Calculated properties

compound & symmetry & case & method & calculated E$_{gap}$ [eV] & expt. \\
\hline
AlS & Pnnm & - & MS0 & 2.39 & - \\
TaGaF$_{6}$ (tantalum gallium fluoride) & No. 225 & - & r²SCANh & 5.36 & - \\
RbRhSe$_{2}$ (rubidium rhodium selenide) & No. 166 & - & DFT-HSE06 & 1.80 & - \\
TaPt2 & Immm & at 3 GPa & r²SCAN+SOC & 0.00 & - \\
NaCdP (sodium cadmium phosphide) & No. 216 & on the lattice of NaCdAs & HSEsol & 0.55 & - \\
ScZn$_{3}$InO$_{6}$ (scandium zinc indium oxide) & No. 160 & at 8 GPa & DFT-r2SCAN & 1.96 & - \\
Na2HgSiS3Se & Cm & - & DFT-HSE06 & 2.06 & - \\
polar orthorhombic HfO$_{2}$ & No. 29 & at 10 GPa & GLLB-SC & 7.60 & HfO2 (monoclinic, P21/c) at ambient pressure: band gap 5.7 eV \\
B1 Ga2 P3 & No. 119 & - & mBJ & 1.42 & - \\
CoPtGeSi & Pmc21 & - & DFT-HSE06 & 0.00 & - \\
Al1 C1 V2 & No. 166 & on the lattice of V2CSn & DFT-HSE06 & 0.00 & unstrained Al1 C1 V2 (MAX phase, P63/mmc): band gap 0 eV (a metal, no gap) \\
Be1 Cd4 Mg1 S2 Se4 & No. 8 & - & DFT-HSE06 & 1.97 & - \\
Ti$_{2}$CdN (titanium cadmium nitride) & No. 63 & - & optB88-vdW & 0.00 & - \\
intermetallic YAu$_{2}$Mg$_{2}$ & No. 139 & - & DFT-HSE06 & 0.00 & - \\
ordered TaVGe$_{0.5}$Si$_{0.5}$ & No. 99 & - & HSEsol & 0.00 & - \\
intermetallic MnRh$_{2}$Al$_{3}$ & No. 123 & -0.75% biaxial strain in the (001) plane & PBEsol+DMFT & 0.00 & - \\